First-principles data

A15 AlMo3 (Pm-3n), after r2SCAN structural relaxation / HSE06 + Boltzmann transport with a constant mean free path (remark: the same calculation in r2SCAN missed its lab check; the mean Hall coefficient's sign depends on the scattering that is assumed) / ordinary Hall coefficient R_0 in the weak-field limit at 295 K (negative for electron-like carriers) -2.03 ×10⁻¹⁰ m³/C
TaPd2 (Immm), r2SCAN structure, axes a < b < c / LAK + Boltzmann transport with a constant relaxation time (remark: the same calculation in r2SCAN missed its lab check on Hall coefficients for a constant mean free path; the mean Hall coefficient's sign depends on the scattering that is assumed; so anisotropic that a polycrystal's value can lie far from the mean) / ordinary R_H at 295 K (H ∥ a, low-field limit, negative if electron-like) 0.383 ×10⁻¹⁰ m³/C / initial slope dρ_H/dB of the ordinary Hall resistivity for B ∥ b at 295 K (negative if electron-like) -1.16 ×10⁻¹⁰ m³/C / initial slope dρ_H/dB of the ordinary Hall resistivity at 295 K for B ∥ c (negative if electron-like) 0.721 ×10⁻¹⁰ m³/C / direction-averaged initial slope dρ_H/dB of the ordinary Hall resistivity at 295 K (negative if electron-like) -0.019 ×10⁻¹⁰ m³/C
AlLi2Pd (F-43m) / RPBE + Boltzmann transport with electron-phonon scattering (remark: the same calculation in r2SCAN missed its lab check on Hall coefficients for a constant mean free path) / ordinary Hall coefficient R_0 in the weak-field limit at 295 K (negative for electron-like carriers) 0.755 ×10⁻¹⁰ m³/C / μ_Hall (T = 295 K, e-ph scattering only) 9.5 cm2/V·s
gamma-N3Nb4 (I4/mmm), after r2SCAN structural relaxation / r2SCAN + Boltzmann transport with a constant relaxation time (remark: this method missed its lab check on Hall coefficients for a constant mean free path; a component's sign depends on the scattering that is assumed) / ordinary R_H at 295 K (H ∥ a, low-field limit, negative if electron-like) 0.308 ×10⁻¹⁰ m³/C / initial slope dρ_H/dB of the ordinary Hall resistivity at 295 K for B ∥ c (negative if electron-like) -0.690 ×10⁻¹⁰ m³/C / direction-averaged initial slope dρ_H/dB of the ordinary Hall resistivity at 295 K (negative if electron-like) -0.025 ×10⁻¹⁰ m³/C
CaZn2 (Imma), r2SCAN-relaxed structure, a < b < c / LAK + Boltzmann transport with a constant relaxation time (remark: the same calculation in r2SCAN missed its lab check on Hall coefficients for a constant mean free path; the mean Hall coefficient's sign depends on the scattering that is assumed) / ordinary R_H at 295 K (H ∥ a, low-field limit, negative if electron-like) -1.60 ×10⁻¹⁰ m³/C / initial slope dρ_H/dB of the ordinary Hall resistivity for B ∥ b at 295 K (negative if electron-like) 1.24 ×10⁻¹⁰ m³/C / initial slope dρ_H/dB of the ordinary Hall resistivity at 295 K for B ∥ c (negative if electron-like) 2.42 ×10⁻¹⁰ m³/C / direction-averaged initial slope dρ_H/dB of the ordinary Hall resistivity at 295 K (negative if electron-like) 0.685 ×10⁻¹⁰ m³/C
AlB2-type B2Y (P6/mmm), after r2SCAN structural relaxation / HSE06 + Boltzmann transport with a constant mean free path (remark: the same calculation in r2SCAN missed its lab check; the mean Hall coefficient's sign depends on the scattering that is assumed) / ordinary R_H at 295 K (H ∥ a, low-field limit, negative if electron-like) 0.756 ×10⁻¹⁰ m³/C / initial slope dρ_H/dB of the ordinary Hall resistivity at 295 K for B ∥ c (negative if electron-like) -1.20 ×10⁻¹⁰ m³/C / direction-averaged initial slope dρ_H/dB of the ordinary Hall resistivity at 295 K (negative if electron-like) 0.106 ×10⁻¹⁰ m³/C
Au2Nb3 (I4/mmm), after r2SCAN structural relaxation / r2SCAN + Boltzmann transport with a constant mean free path (remark: this method missed its lab check) / ordinary R_H at 295 K (H ∥ a, low-field limit, negative if electron-like) 1.33 ×10⁻¹⁰ m³/C / initial slope dρ_H/dB of the ordinary Hall resistivity at 295 K for B ∥ c (negative if electron-like) 1.47 ×10⁻¹⁰ m³/C / direction-averaged initial slope dρ_H/dB of the ordinary Hall resistivity at 295 K (negative if electron-like) 1.38 ×10⁻¹⁰ m³/C
L21 Ni2SnZr, after r2SCAN structural relaxation / LAK + Boltzmann transport with a constant relaxation time (remark: the same calculation in r2SCAN missed its lab check on Hall coefficients for a constant mean free path) / ordinary Hall coefficient R_0 in the weak-field limit at 295 K (negative for electron-like carriers) 2.07 ×10⁻¹⁰ m³/C
Y2Pd2In (P4/mbm), r2SCAN structure / LAK + Boltzmann transport with a constant mean free path (remark: the same calculation in r2SCAN missed its lab check; a component's sign depends on the scattering that is assumed) / ordinary R_H at 295 K (H ∥ a, low-field limit, negative if electron-like) 1.95 ×10⁻¹⁰ m³/C / initial slope dρ_H/dB of the ordinary Hall resistivity at 295 K for B ∥ c (negative if electron-like) -7.55 ×10⁻¹⁰ m³/C / direction-averaged initial slope dρ_H/dB of the ordinary Hall resistivity at 295 K (negative if electron-like) -1.22 ×10⁻¹⁰ m³/C
Ag3Ga8Y3 (Immm), r2SCAN-relaxed structure, a < b < c / HSE06 + Boltzmann transport with a constant mean free path (remark: the same calculation in r2SCAN missed its lab check) / ordinary R_H at 295 K (H ∥ a, low-field limit, negative if electron-like) -19.8 ×10⁻¹⁰ m³/C / initial slope dρ_H/dB of the ordinary Hall resistivity for B ∥ b at 295 K (negative if electron-like) -10.2 ×10⁻¹⁰ m³/C / initial slope dρ_H/dB of the ordinary Hall resistivity at 295 K for B ∥ c (negative if electron-like) -9.28 ×10⁻¹⁰ m³/C / direction-averaged initial slope dρ_H/dB of the ordinary Hall resistivity at 295 K (negative if electron-like) -13.1 ×10⁻¹⁰ m³/C
YIr2Si2 (I4/mmm), r2SCAN structure / LAK + Boltzmann transport with a constant mean free path (remark: the same calculation in r2SCAN missed its lab check) / ordinary R_H at 295 K (H ∥ a, low-field limit, negative if electron-like) 4.07 ×10⁻¹⁰ m³/C / initial slope dρ_H/dB of the ordinary Hall resistivity at 295 K for B ∥ c (negative if electron-like) 2.35 ×10⁻¹⁰ m³/C / direction-averaged initial slope dρ_H/dB of the ordinary Hall resistivity at 295 K (negative if electron-like) 3.50 ×10⁻¹⁰ m³/C
Ga5Lu3Ni (P-62m), after r2SCAN structural relaxation / HSE06 + Boltzmann transport with a constant mean free path (remark: the same calculation in r2SCAN missed its lab check; the mean Hall coefficient's sign depends on the scattering that is assumed) / ordinary R_H at 295 K (H ∥ a, low-field limit, negative if electron-like) 0.577 ×10⁻¹⁰ m³/C / initial slope dρ_H/dB of the ordinary Hall resistivity at 295 K for B ∥ c (negative if electron-like) -6.04 ×10⁻¹⁰ m³/C / direction-averaged initial slope dρ_H/dB of the ordinary Hall resistivity at 295 K (negative if electron-like) -1.63 ×10⁻¹⁰ m³/C
SrSnP (P4/nmm), r2SCAN structure / LAK + Boltzmann transport with a constant relaxation time (remark: the same calculation in r2SCAN missed its lab check on Hall coefficients for a constant mean free path; without dispersion, so weakly bound layers or chains may lie too far apart; so anisotropic that a polycrystal's value can lie far from the mean) / ordinary R_H at 295 K (H ∥ a, low-field limit, negative if electron-like) -5.37 ×10⁻¹⁰ m³/C / initial slope dρ_H/dB of the ordinary Hall resistivity at 295 K for B ∥ c (negative if electron-like) -2.64 ×10⁻¹⁰ m³/C / direction-averaged initial slope dρ_H/dB of the ordinary Hall resistivity at 295 K (negative if electron-like) -4.46 ×10⁻¹⁰ m³/C
AsPt5Tl (P4/mmm), after r2SCAN structural relaxation / LAK + Boltzmann transport with a constant relaxation time (remark: the same calculation in r2SCAN missed its lab check on Hall coefficients for a constant mean free path; a component's sign depends on the scattering that is assumed) / ordinary R_H at 295 K (H ∥ a, low-field limit, negative if electron-like) 8.84 ×10⁻¹⁰ m³/C / initial slope dρ_H/dB of the ordinary Hall resistivity at 295 K for B ∥ c (negative if electron-like) 8.60 ×10⁻¹⁰ m³/C / direction-averaged initial slope dρ_H/dB of the ordinary Hall resistivity at 295 K (negative if electron-like) 8.76 ×10⁻¹⁰ m³/C
Chevrel-phase Mo6Se8Sn, after r2SCAN structural relaxation / r2SCAN + SOC + Boltzmann transport with a constant relaxation time (remark: the same calculation in r2SCAN missed its lab check on Hall coefficients for a constant mean free path; the mean Hall coefficient's sign depends on the scattering that is assumed) / ordinary R_H at 295 K (H ∥ a, low-field limit, negative if electron-like) -4.86 ×10⁻¹⁰ m³/C / initial slope dρ_H/dB of the ordinary Hall resistivity at 295 K for B ∥ c (negative if electron-like) -19.5 ×10⁻¹⁰ m³/C / direction-averaged initial slope dρ_H/dB of the ordinary Hall resistivity at 295 K (negative if electron-like) -9.74 ×10⁻¹⁰ m³/C
tetragonal BaNi2P4, after r2SCAN structural relaxation / r2SCAN + Boltzmann transport with a constant relaxation time (remark: this method missed its lab check on Hall coefficients for a constant mean free path) / ordinary R_H at 295 K (H ∥ a, low-field limit, negative if electron-like) 3.26 ×10⁻¹⁰ m³/C / initial slope dρ_H/dB of the ordinary Hall resistivity at 295 K for B ∥ c (negative if electron-like) 2.94 ×10⁻¹⁰ m³/C / direction-averaged initial slope dρ_H/dB of the ordinary Hall resistivity at 295 K (negative if electron-like) 3.15 ×10⁻¹⁰ m³/C